DFT results

crystal & symmetry & case & functional & a-axis length [Å] & average of the 6 shortest interatomic distances from the doping site [Å] & volume change per atom [%] \\
\hline
spinel CdGa2O4 & Fd-3m & Si substituting for Ga, 1 in 8 & DFT-PBE & 8.734 & 1.851 & -0.652 \\